DFT results

SevenNet-0 (machine-learned potential) run on Rb2TeO2F4 (C2/m) finished: compression modulus = 15 GPa